The (110) surface of FePd2Zn [P4/mmm] (7.8 Å film) was studied in HSE06, where its electronic DOS in a window of about ±0.2 eV centered on the Fermi energy equals 0.216 states/eV per atom, its spin polarisation of the electronic states near the Fermi level equals -36.66 % and its maximum site-projected spin moment equals 3.509 Bohr magnetons.
The (110) face of MgRuNiAl intermetallic [F4̄3m, No. 216] (thickness t = 4.2 Å) was studied in optB88-vdW, where its electronic DOS in a window of about ±0.2 eV centered on the Fermi energy equals 1.272 states/eV per atom.
Within BEEF-vdW, MgMnZn₆ intermetallic [Amm2, No. 38] is found to have an electronic DOS in a window of about ±0.2 eV centered on the Fermi energy of 0.355 states/eV per atom, a spin polarisation of the electronic states near the Fermi level of -24.48 % and a maximum site-projected spin moment of 2.937 Bohr magnetons.
Within r2SCAN, the (10-11) surface of La4Ga2Al [R-3m] (13.3 Å film) is found to have an electronic DOS in a window of about ±0.2 eV centered on the Fermi energy of 0.772 states/eV per atom.
Within MVS, the (110) face of CaLaInGa intermetallic [F4̄3m, No. 216] (thickness t = 8.0 Å) is found to have an electronic DOS in a window of about ±0.2 eV centered on the Fermi energy of 0.574 states/eV per atom.
The (11-20) surface of Co3Ni2Ag [P-6m2] (5.1 Å film) was studied in HSE06 (remark: doubtful: the cells may be in different spin or electronic states, so their differences needn't come from the stated change), where its electronic DOS in a window of about ±0.2 eV centered on the Fermi energy equals 0.151 states/eV per atom, its spin polarisation of the electronic states near the Fermi level equals 27.66 % and its maximum site-projected spin moment equals 2.164 Bohr magnetons.
Within BLYP, the (100) surface of D022 VPd3 [I4/mmm] (3.8 Å film) (remark: not the ground state) is found to have an electronic DOS in a window of about ±0.2 eV centered on the Fermi energy of 1.336 states/eV per atom, a spin polarisation of the electronic states near the Fermi level of 52.24 % and a maximum site-projected spin moment of 1.798 Bohr magnetons.
Within PBEsol, the ordered Sc₂In₀.₅Ga₀.₅N (112̄0) surface [P6̄m2, No. 187] (thickness t = 6.4 Å) is found to have an electronic DOS in a window of about ±0.2 eV centered on the Fermi energy of 0.765 states/eV per atom.
Within r2SCAN, the (110) face of Mg₂Y₃In intermetallic [P4/mmm, No. 123] (thickness t = 8.0 Å) is found to have an electronic DOS in a window of about ±0.2 eV centered on the Fermi energy of 1.029 states/eV per atom.
ordered Sn₀.₅Ge₀.₅ [P6₃/mmc, No. 194] was studied in r2SCAN, where its electronic DOS in a window of about ±0.2 eV centered on the Fermi energy equals 0.020 states/eV per atom.
A thin film exposing the (110) face of Hf₂RhZn intermetallic (approximately 9 Å thick, with Au on the outermost Rh sites) was studied in PBEsol, where its electronic DOS in a window of about ±0.2 eV centered on the Fermi energy equals 0.986 states/eV per atom.
Within HSE06, the Zr₆GeSb₂ (101̄0) surface [P6̄2m, No. 189] (thickness t = 19.5 Å) is found to have an electronic DOS in a window of about ±0.2 eV centered on the Fermi energy of 0.459 states/eV per atom.
Within HSE06, the (110) face of MgPtPdAl intermetallic [F4̄3m, No. 216] (thickness t = 13.1 Å) is found to have an electronic DOS in a window of about ±0.2 eV centered on the Fermi energy of 0.349 states/eV per atom.
The (101̄0) face of hafnium nickel selenide Hf₆NiSe₂ [P6̄2m, No. 189] (thickness t = 12.7 Å) was studied in PBEsol, where its electronic DOS in a window of about ±0.2 eV centered on the Fermi energy equals 0.881 states/eV per atom.
The (10-10) surface of CaCuIn [P-62m] (19.1 Å film) was studied in r2SCAN (remark: doubtful), where its electronic DOS in a window of about ±0.2 eV centered on the Fermi energy equals 0.513 states/eV per atom.
Within HLE17, the Ti₂V₂C₃N (112̄0) surface [R3̄m, No. 166] (thickness t = 7.4 Å) is found to have an electronic DOS in a window of about ±0.2 eV centered on the Fermi energy of 0.525 states/eV per atom.
The (010) surface of Mo3GeSi5 [Imm2] (9.6 Å film) was studied in WC, where its electronic DOS in a window of about ±0.2 eV centered on the Fermi energy equals 0.520 states/eV per atom.
Within r2SCAN, the (001) surface of FeAlGe [P4/nmm] (16.4 Å film) is found to have an electronic DOS in a window of about ±0.2 eV centered on the Fermi energy of 0.481 states/eV per atom.
The (001) face of yttrium zinc germanide YZn₂Ge₂ [Cmcm, No. 63] (thickness t = 4.0 Å) was studied in r2SCAN (remark: doubtful), where its electronic DOS in a window of about ±0.2 eV centered on the Fermi energy equals 0.346 states/eV per atom.
The (110) surface of Ni7Zn3 [C2/m] (10.3 Å film) was studied in optB88-vdW, where its electronic DOS in a window of about ±0.2 eV centered on the Fermi energy equals 1.069 states/eV per atom, its spin polarisation of the electronic states near the Fermi level equals -47.27 % and its maximum site-projected spin moment equals 0.510 Bohr magnetons.
Within PBEsol+SOC, the (112̄0) face of GdGa₂ intermetallic [P6/mmm, No. 191] (thickness t = 6.3 Å) is found to have an electronic DOS in a window of about ±0.2 eV centered on the Fermi energy of 0.998 states/eV per atom, a maximum site-projected spin moment of 6.806 Bohr magnetons and a largest absolute orbital contribution to an atom's magnetic moment of 0.129 Bohr magnetons.
The (001) face of Sc₅Rh₆Ga intermetallic [Immm, No. 71] (thickness t = 13.3 Å) was studied in r2SCAN, where its electronic DOS in a window of about ±0.2 eV centered on the Fermi energy equals 0.571 states/eV per atom.
Within HSE06, the orthorhombic Pt₃Si (001) surface (thickness t = 13.8 Å) is found to have an electronic DOS in a window of about ±0.2 eV centered on the Fermi energy of 0.300 states/eV per atom.
Within rMS-RPBEl, the (001) surface of Hf4S [P2/c] (8.6 Å film) is found to have an electronic DOS in a window of about ±0.2 eV centered on the Fermi energy of 1.161 states/eV per atom.
Fe3Pt4Ni2 [C2/m] was studied in r2SCAN, where its electronic DOS in a window of about ±0.2 eV centered on the Fermi energy equals 0.600 states/eV per atom, its spin polarisation of the electronic states near the Fermi level equals -56.99 % and its maximum site-projected spin moment equals 3.383 Bohr magnetons.
The (010) face of Mg₃Ga₂Al intermetallic [Ibam, No. 72] (thickness t = 14.2 Å) was studied in TASK (remark: doubtful), where its electronic DOS in a window of about ±0.2 eV centered on the Fermi energy equals 0.213 states/eV per atom.
The (010) face of IrRhAl₄ intermetallic [C2/m, No. 12] (thickness t = 3.6 Å) was studied in optB88-vdW (remark: doubtful), where its electronic DOS in a window of about ±0.2 eV centered on the Fermi energy equals 0.387 states/eV per atom.
A thin film exposing the (100) face of Ti₃Ru₄Al intermetallic (parent-cubic {110} orientation, thickness of about 9 Å, with replacement of the outermost aluminum by silver) was studied in r2SCAN (remark: doubtful), where its electronic DOS in a window of about ±0.2 eV centered on the Fermi energy equals 0.738 states/eV per atom.
Within r2SCAN+SOC, the L12 MgPt₃ (111) surface (thickness t = 6.8 Å) is found to have an electronic DOS in a window of about ±0.2 eV centered on the Fermi energy of 0.935 states/eV per atom.
The (0001) face of Pd₃In intermetallic [P6₃/mmc, No. 194] (thickness t = 6.8 Å) was studied in PBEsol (remark: doubtful), where its electronic DOS in a window of about ±0.2 eV centered on the Fermi energy equals 0.882 states/eV per atom.
The (110) face of MgSc₃Pd₂ intermetallic [P4/mmm, No. 123] (thickness t = 7.1 Å) was studied in r2SCAN (remark: doubtful), where its electronic DOS in a window of about ±0.2 eV centered on the Fermi energy equals 0.913 states/eV per atom.
Within r2SCAN, the (110) face of Ti₄Fe₅Ga intermetallic [P4/mmm, No. 123] (thickness t = 8.2 Å) (remark: doubtful) is found to have an electronic DOS in a window of about ±0.2 eV centered on the Fermi energy of 0.698 states/eV per atom, a spin polarisation of the electronic states near the Fermi level of -32.08 % and a maximum site-projected spin moment of 2.465 Bohr magnetons.